Simulation summary

* HfTiNbGe (P4mm): DFT-HSE06 calculated band gap 0.00 eV
* Cs2ZrI6 (#225): DFT-HSE06 calculated band gap 2.63 eV
* dolomite-type MgCdC2O6 (#148), [11-20] axis strained uniaxially by -3%: DFT-HSE06 calculated band gap 5.69 eV
* Ni6In (#148): DFT-HSE06 (remark: doubtful: the cell isn't fully relaxed) calculated band gap 0.00 eV